Calculated properties

cadmium aluminum tin arsenide (CdAl₂SnAs₄) in I4̄, neutral Cd monovacancy | DFT-r2SCAN | change in net magnetic moment per vacancy 0.00 μB
fergusonite YNbO4 in C2/c, neutral O vacancy | DFT-r2SCAN | change in net magnetic moment per vacancy 0.00 μB
Hf-Pt-Sn compound HfPtSn in F4̄3m, neutral Sn monovacancy | DFT-r2SCAN | change in net magnetic moment per vacancy 0.00 μB
AlAsO₄ in Cmmm, neutral O monovacancy | DFT-r2SCAN | change in net magnetic moment per vacancy 0.00 μB
scandium titanium iridium nitride (Sc₆Ti₂₀IrN₂₇) in Fm3̄m, neutral N monovacancy | DFT-r2SCAN | change in net magnetic moment per vacancy 0.00 μB
protactinium vanadium oxide (PaVO₅) in Pbcm, neutral O monovacancy | DFT-r2SCAN | change in net magnetic moment per vacancy 1.92 μB
Si15O8N14 in Pc, neutral N vacancy | DFT-r2SCAN | change in net magnetic moment per vacancy 1 μB
CuAu-ordered AgInSe₂ in P4̄m2, neutral In monovacancy | r2SCAN+rVV10 | change in net magnetic moment per vacancy 1.6 μB
Sm₂Ge₂O₇ in Pnma, neutral O monovacancy | DFT-r2SCAN (remark: 4f moments left out) | change in net magnetic moment per vacancy 0.00 μB
Ag₃Si₅As₆ in I4̄3m, neutral Ag monovacancy | r2SCAN+rVV10 | change in net magnetic moment per vacancy 0.00 μB
Sr4MgSiTe2Se in P63/mmc, neutral Se vacancy | r2SCAN+rVV10 | change in net magnetic moment per vacancy 0.00 μB
lanthanum tungsten oxide (La₃WO₇) in P2₁/m, neutral O monovacancy | r2SCAN+U | change in net magnetic moment per vacancy 2 μB
Ti4ON in I41md, neutral N vacancy | DFT-r2SCAN | change in net magnetic moment per vacancy 0.00 μB
Ag₄PbCd₂SnS₈ in P4̄, neutral Ag monovacancy | r2SCAN+rVV10 | change in net magnetic moment per vacancy 0.00 μB
potassium palladium selenide (KPdSe) in P2₁/c, neutral Se monovacancy | DFT-r2SCAN | change in net magnetic moment per vacancy 0.00 μB
Mn₂SiO₅ in Pnnm, neutral O monovacancy | DFT-r2SCAN | change in net magnetic moment per vacancy 0.00 μB